Calculated properties

formula & space group & system & method & remark & substitutional energy [eV] \\
\hline
CoPdGe$_{4}$ & R-3m & Ir-on-Co substitution ($\mathrm{Ir_{Co}}$), substitution level 1/4 & LDA & doubtful: it includes the strain energy of another functional's geometry & -0.09 \\